Task: estimate the r2SCAN+rVV10 with HSE06 band edges result for the Gd$_2$Ti$_2$O$_7$(110) [Fd-3m]/Ba$_3$MgNb$_2$O$_9$(11-20) [P-3m1] interface (remark: 4f levels left out).
Answer: VBO (Gd$_2$Ti$_2$O$_7$ − Ba$_3$MgNb$_2$O$_9$) 0.03 eV and CBO (Gd$_2$Ti$_2$O$_7$ − Ba$_3$MgNb$_2$O$_9$) 0.27 eV

Task: estimate the r2SCAN+rVV10 with HSE06 band edges result for the MoS$_2$(0001) [R3m]/GaSb(111)A [F-43m] interface.
Answer: VBO (MoS$_2$ − GaSb) -0.90 eV and CBO (MoS$_2$ − GaSb) -0.11 eV

Q: What does r2SCAN+rVV10 with HSE06 band edges give for Fd-3m Ge(100) on I4/mmm Ba2ZnN2(001)?
A: The VBO (Ge − Ba$_2$ZnN$_2$) is 1.16 eV and the CBO (Ge − Ba$_2$ZnN$_2$) is 0.65 eV.

Task: estimate the r2SCAN+rVV10 with HSE06 band edges result for P42/mnm ZnSb2O6(100) on P42/mnm SnO2(100).
Answer: VBO (ZnSb$_2$O$_6$ − SnO$_2$) -0.09 eV and CBO (ZnSb$_2$O$_6$ − SnO$_2$) -0.13 eV

Task: estimate the r2SCAN+rVV10 with HSE06 band edges result for R-3m RbErO2(0001) on Fm-3m CaO(100) (remark: 4f levels left out).
Answer: VBO (RbErO$_2$ − CaO) 2.95 eV and CBO (RbErO$_2$ − CaO) 2.73 eV

Task: estimate the r2SCAN+rVV10 with HSE06 band edges result for the Li$_2$S(111) [Fm-3m]/AlF$_3$(01-12) [R-3c] interface.
Answer: VBO (Li$_2$S − AlF$_3$) 8.28 eV and CBO (Li$_2$S − AlF$_3$) 1.86 eV

Q: What does r2SCAN+rVV10 with HSE06 band edges give for the P2/c GdTaO₄(111̄)/Fm3̄m Rb₂PtCl₆(100) interface (remark: 4f levels left out)?
A: The VBO (GdTaO$_4$ − Rb$_2$PtCl$_6$) is -0.89 eV and the CBO (GdTaO$_4$ − Rb$_2$PtCl$_6$) is 1.70 eV.

Q: What does r2SCAN+rVV10 with HSE06 band edges give for C2/c PrNbO4(110) on P63mc CdS(11-20) (remark: 4f levels left out)?
A: The VBO (PrNbO$_4$ − CdS) is -0.26 eV and the CBO (PrNbO$_4$ − CdS) is 2.78 eV.

Task: estimate the r2SCAN+rVV10 with HSE06 band edges result for the Al$_4$C$_3$(0001) [R-3m]/SrAgP(0001) [P6$_3$/mmc] interface.
Answer: VBO (Al$_4$C$_3$ − SrAgP) -2.21 eV and CBO (Al$_4$C$_3$ − SrAgP) -1.01 eV

Q: What does r2SCAN+rVV10 with HSE06 band edges give for the AlSb(100) [F-43m]/GaSb(100) [F-43m] interface, lattice match 2?
A: The VBO (AlSb − GaSb) is -0.50 eV.
When the interface of GaSb with AlSb is measured, the valence band offset is 0.4 eV (in size, superlattice, photoemission).

Q: What does r2SCAN+rVV10 with HSE06 band edges give for Pnma LaInO3(110) on P63/mmc WSe2(0001)?
A: The VBO (LaInO$_3$ − WSe$_2$) is -1.70 eV and the CBO (LaInO$_3$ − WSe$_2$) is 1.23 eV.

Q: What does r2SCAN+rVV10 with HSE06 band edges give for the Al$_5$C$_3$N(0001) [P6$_3$/mmc]/InVO$_4$(010) [Cmcm] interface?
A: The VBO (Al$_5$C$_3$N − InVO$_4$) is 3.52 eV and the CBO (Al$_5$C$_3$N − InVO$_4$) is 1.18 eV.

Q: What does r2SCAN+rVV10 with HSE06 band edges give for the Rb$_2$PtC$_2$(10-10) [P-3m1]/CaSb$_2$O$_6$(10-12) [P-31m] interface?
A: The VBO (Rb$_2$PtC$_2$ − CaSb$_2$O$_6$) is 3.35 eV and the CBO (Rb$_2$PtC$_2$ − CaSb$_2$O$_6$) is 0.03 eV.

Q: What does r2SCAN+rVV10 with HSE06 band edges give for the Ba$_2$PbO$_4$(001) [I4/mmm]/CuAlTe$_2$(001) [I-42d] interface?
A: The VBO (Ba$_2$PbO$_4$ − CuAlTe$_2$) is -0.84 eV and the CBO (Ba$_2$PbO$_4$ − CuAlTe$_2$) is -0.55 eV.

Task: estimate the HSE result for the CdSe(110) [F-43m]/AgAlTe$_2$(110) [I-42d] interface (remark: not checked against measurements).
Answer: VBO (CdSe − AgAlTe$_2$) -0.77 eV and CBO (CdSe − AgAlTe$_2$) -1.34 eV

Task: estimate the r2SCAN+rVV10 result for the GaSb(110) [F-43m]/AgAlTe$_2$(110) [I-42d] interface (remark: not checked against measurements).
Answer: VBO (GaSb − AgAlTe$_2$) 0.72 eV and CBO (GaSb − AgAlTe$_2$) -0.56 eV